DFT results

Calculations on orthorhombic WPtPd (space group Imm2) (-3.6% biaxial (001) strain at constant perpendicular cell length) with PET-OMAD-S (machine-learned potential) yield an energy relative to the unstrained structure of 88.50 meV atom⁻¹ and an average in-plane stress (σxx + σyy)/2 (tensile > 0) of -29.67 GPa.
Calculations on triclinic ordered Sn0.5Ge0.5Se0.5S1.5 (space group P1) (uniaxial strain ∥ [001]: -1.5%) with PBEsol yield an energy relative to the unstrained structure of 0.655 meV atom⁻¹ and a uniaxial normal stress (compression negative) of -0.463 GPa.
Calculations on γ''-FeN ((001) biaxial strain, ε = +1.5%) with PET-OMat-S (machine-learned potential) yield an energy relative to the unstrained structure of 2.028 meV atom⁻¹ and an average in-plane stress (σxx + σyy)/2 (tensile > 0) of 2.662 GPa.
With PBE, we obtain for open-framework Si (Si24) ((001) biaxial strain, ε = -1.5%) an energy relative to the unstrained structure of 5.932 meV atom⁻¹ and an average in-plane stress (σxx + σyy)/2 (tensile > 0) of -2.905 GPa.
Calculations on orthorhombic Cu3AsS4 (space group Pmn21) ((001) biaxial strain, ε = -0.75%) with vdW-DF2 yield an energy relative to the unstrained structure of 0.766 meV atom⁻¹ and an average in-plane stress (σxx + σyy)/2 (tensile > 0) of -0.846 GPa.
Calculations on rhombohedral BaTiO3 (uniaxial ε_[0001] = -1.5%, ε⊥ = 0) with PBE yield an energy relative to the unstrained structure of 2.201 meV atom⁻¹ and a uniaxial normal stress (compression negative) of -3.208 GPa.
Calculations on a free-standing 2D crystal of CaCdCl4 (uniaxial strain εyy = -3%, y in-plane and ⊥ shortest lattice vector) with RPBE yield an energy relative to the unstrained structure of 3.437 meV atom⁻¹ and an in-plane uniaxial stress (+ tensile, − compressive) of -0.655 N/m.
With CHGNet 0.3.0+D3(BJ) (machine-learned potential), we obtain for ice VIII (H2O) ((001) biaxial strain, ε = -1%) an energy relative to the unstrained structure of 0.272 meV atom⁻¹ and an average in-plane stress (σxx + σyy)/2 (tensile > 0) of -0.717 GPa.
With PBEsol, we obtain for monoclinic Ge4ScBi3Te10 (space group Pm) (+1.5% biaxial (001) strain at constant perpendicular cell length) (remark: doubtful) an energy relative to the unstrained structure of 4.364 meV atom⁻¹.
Calculations on orthorhombic PbZrO3 (space group Amm2) ((001) biaxial strain, ε = +2.4%) with PET-MAD-S 1.6 (machine-learned potential) yield an energy relative to the unstrained structure of 13.78 meV atom⁻¹ and an average in-plane stress (σxx + σyy)/2 (tensile > 0) of 6.129 GPa.
With SevenNet-l3i5 (machine-learned potential), we obtain for orthorhombic Ta2O5 (space group Pmm2) ((001) biaxial strain, ε = +0.8%) (remark: doubtful) an energy relative to the unstrained structure of 2.303 meV atom⁻¹ and an average in-plane stress (σxx + σyy)/2 (tensile > 0) of 3.555 GPa.
With LDA, we obtain for W3MoO12 (space group Cmmm) (+4.5% shear strain between [001] and [100]) an energy relative to the unstrained structure of 5.781 meV atom⁻¹ and a shear component of the stress tensor of 3.041 GPa.